Simulation summary

NbNi₆Si [No. 221], (110) surface, spin-unpolarized
functional: DFT-PBEsol
surface energy: 2.64 J/m²

Tl2ThTe3 [P63/mcm], (0001) surface, another cut
functional: r2SCAN+rVV10
surface energy: 0.31 J/m²

Hf₃Co₄Be₇Si [No. 225], (111) surface
functional: DFT-r2SCAN
surface energy: 2.48 J/m²

Na13Ta3W2Se20 [Cc], (10-1) surface
functional: r2SCAN+rVV10
surface energy: 0.28 J/m²

RaPb2TeSe2 [P-3m1], (01-12) surface
functional: r2SCAN+rVV10
surface energy: 0.35 J/m²

Sr₂TaN₃ [No. 63], (111) surface
functional: DFT-r2SCAN
surface energy: 1.06 J/m²

Mo₂Ni₂₁B₆ [No. 225], (100) surface
functional: DFT-r2SCAN
surface energy: 2.71 J/m²

Sc₅Th₂Zr₃C₃N₇ [No. 8], (100) surface
functional: DFT-r2SCAN
surface energy: 0.61 J/m²

CaTaO₃ [No. 62], (012) surface
functional: DFT-r2SCAN
surface energy: 1.26 J/m²

cesium tin chloride [No. 62], (101) surface
functional: r2SCAN+rVV10
surface energy: 0.17 J/m²

thallium(I) selenide [No. 194], (0001) surface
functional: r2SCAN+rVV10
surface energy: 0.18 J/m²

FeSb₈(BF₄)₇F₃₆ [No. 6], (011) surface
functional: r2SCAN+rVV10
remark: perhaps lowered by a distortion
surface energy: 0.15 J/m²

La₂Ir₂O₇ [No. 74], (110) surface
functional: DFT-r2SCAN
surface energy: 1.17 J/m²

Ba₂La₇As₃S₆ [No. 139], (001) surface
functional: DFT-r2SCAN
surface energy: 0.32 J/m²

La₂Cr₂Co₁₂Si₃ [No. 166], (011̄2) surface
functional: DFT-r2SCAN
surface energy: 1.46 J/m²

CuBe₃AlO₅ [No. 166], (101̄1) surface
functional: r2SCAN+U
remark: may be polar
surface energy: 1.61 J/m²

spinel magnesium indium selenide, (310) surface
functional: r2SCAN+rVV10
surface energy: 0.56 J/m²

Pt₄Cu₃ [No. 166], (0001) surface
functional: DFT-r2SCAN
surface energy: 1.07 J/m²

CsNO3 [R-3c], (01-12) surface
functional: r2SCAN+rVV10
surface energy: 0.14 J/m²

pyrochlore Tl₂Rh₂O₇, (110) surface
functional: DFT-r2SCAN
surface energy: 1.37 J/m²

yttrium hafnate pyrochlore, (211) surface
functional: DFT-r2SCAN
surface energy: 1.83 J/m²

InGaF₄ [No. 62], (010) surface
functional: DFT-r2SCAN
surface energy: 0.15 J/m²

LaTmO₂Te [No. 107], (103) surface
functional: DFT-r2SCAN
surface energy: 0.74 J/m²

W2O7 [I-4], (001) surface
functional: DFT-r2SCAN
surface energy: 0.68 J/m²

Nd₅NSe₄ [No. 11], (103̄) surface
functional: DFT-r2SCAN
surface energy: 0.70 J/m²

EuICl [No. 59], (001) surface
functional: r2SCAN+rVV10
surface energy: 0.08 J/m²

TiPt₅Al [No. 123], (001) surface
functional: DFT-r2SCAN
surface energy: 1.97 J/m²

lead zirconate [No. 14], (100) surface
functional: DFT-r2SCAN
surface energy: 0.07 J/m²

Fe₂Pd₅ [No. 15], (201) surface
functional: DFT-r2SCAN
surface energy: 1.58 J/m²

Ta3Ge [P42/n], (120) surface
functional: DFT-r2SCAN
surface energy: 2.45 J/m²

Sc₃Hf₂B₄N₃ [No. 186], (0001) surface
functional: DFT-PBEsol
surface energy: 3.06 J/m²

Zn₈Ga₄TaSb₃N₁₆ [No. 81], (101) surface
functional: DFT-r2SCAN
remark: may be polar
surface energy: 1.96 J/m²